When Y2AgIn (space group P4/mmm) is calculated with r²SCAN, the R(450 nm) is 47 %, the R(550 nm) is 50 %, the R(633 nm) is 55 % and the R(650 nm) is 55 %. When Ba$_{2}$AgAu$_{6}$Si (space group R$\bar{3}$m) is calculated with r²SCAN, the R(450 nm) is 54 %, the R(550 nm) is 48 %, the R(633 nm) is 54 % and the R(650 nm) is 55 %. We ran r2SCAN+rVV10 on C$_{14}$H$_{9}$Cl$_{2}$N$_{3}$O$_{3}$S (space group P$\bar{1}$) and found that its V$_{zz}$(S) is -19.9 ×10²¹ V/m², its asymmetry parameter of the electric field gradient at S is 0.99, its modulus of the sulfur nuclear quadrupole coupling e²Qq/h is 33.5 MHz and its frequency of the uppermost S NQR line is 19.3 MHz. When CsRbIrF6 (space group P312) is calculated with HSE, the theoretical band-gap energy is 2.18 eV. We ran r2SCAN + spin-orbit coupling on ordered Rb$_{1.5}$K$_{0.5}$AuBi (space group Pm) and found that its valence-band spin-splitting energy is 44 meV, its spin splitting Δ$_{CB}$ is 31 meV and its spin-splitting strength α in the conduction band is 0.82 eV Å. We ran r²SCAN on La$_{16}$Co$_{5}$Ir$_{3}$ (space group Cm) and found that its net spin magnetic moment including spin–orbit interaction is 0.58 μB per formula unit. We ran r2SCAN+rVV10 on K$_{2}$Y$_{2}$HfTe$_{6}$ (space group C2/m) and found that its V/N is 36.1 A^3/atom. We ran HSE on YAtBr$_{2}$ (space group C2/m) and found that its theoretical band-gap energy is 3.80 eV. When Hf$_{6}$AlP$_{2}$ (space group P$\bar{6}$2m) is calculated with r²SCAN, the ρλ product along the least favorable axis is 64.4 ×10⁻¹⁶ Ω m². When Sr$_{4}$Au$_{9}$Ga$_{13}$ (space group P$\bar{6}$m2) is calculated with r²SCAN, the Sr 4d PDOS at E$_{F}$ (states/eV/Sr atom) is 0.37, the Au 5d PDOS at E$_{F}$ (states/eV/Au atom) is 0.098, the Ga 4s PDOS at E$_{F}$ (states/eV/Ga atom) is 0.080 and the Ga 4p PDOS at E$_{F}$ (states/eV/Ga atom) is 0.38. We ran r2SCAN+rVV10 on RhHfTe4 (space group P2/m) and found that its absorption cross section per unit volume of a small sphere in water from 400 to 700 nm is 14 μm²/μm³ and its absorption cross section per unit volume of a small sphere in water from 700 to 1350 nm is 5.5 μm²/μm³. We ran r²SCAN on CaNi$_{2}$Cu$_{4}$ (space group I4/mmm) and found that its modulus of the nickel nuclear quadrupole coupling e²Qq/h is 0.681 MHz, its frequency of the uppermost Ni NQR line is 0.340 MHz, its V$_{zz}$(Cu) is 4.50 ×10²¹ V/m², its asymmetry parameter of the electric field gradient at Cu is 0.93, its modulus of the copper nuclear quadrupole coupling e²Qq/h is 23.9 MHz and its frequency of the uppermost Cu NQR line is 13.6 MHz. When Y$_{3}$IrSn$_{2}$ (space group Pnma) is calculated with r²SCAN, the Y 4d PDOS at E$_{F}$ (states/eV/Y atom) is 0.51, the Ir 5d PDOS at E$_{F}$ (states/eV/Ir atom) is 0.26, the Sn 5s PDOS at E$_{F}$ (states/eV/Sn atom) is 0.011 and the Sn 5p PDOS at E$_{F}$ (states/eV/Sn atom) is 0.24. When MnSe$_{5}$ (space group P2/m) is calculated with r2SCAN+rVV10, the energy above hull (E$_{hull}$) is 102 meV/atom, the cohesive energy of the solid is 3.07 eV per atom and the mass density is 5.50 g cm⁻³. We ran r2SCAN shifted to the HSE06 gap on AgRhF$_{4}$ (space group Cmmm) and found that its refractive index at 589 nm for light polarized along a is 2.08, its real part of the refractive index for E ∥ b at 589 nm is 1.90 and its refractive index n$_{c}$ at 589 nm is 1.88. We ran r²SCAN on ThCuAsO (space group P4/nmm) and found that its absorption cross section per unit volume of a small sphere in water from 400 to 700 nm is 8.2 μm²/μm³ and its absorption cross section per unit volume of a small sphere in water from 700 to 1350 nm is 1.2 μm²/μm³.